First-principles data

Calculations on an O atom (bonded to 2 In and 1 Zn; to 2 In, 1 Ga and 1 Zn without the defect; 2.65 Å from the defect) at an O vacancy (charge 0; the missing O was bonded to 2 In, 1 Ga and 1 Zn; nearest metals Zn at 1.5 Å, In at 1.9 Å, Ga at 2.1 Å, In at 3.0 Å and Ga at 3.6 Å) in InGaZnO4 quenched into the amorphous state at 3 K ps⁻¹ with LAK on r2SCAN geometries (remark: such values missed their lab check; a learned potential made the glass; includes a lasting rearrangement of the glass; the sign means little, as η is near 1) yield a quadrupole coupling C_Q of ¹⁷O of 2.74 MHz.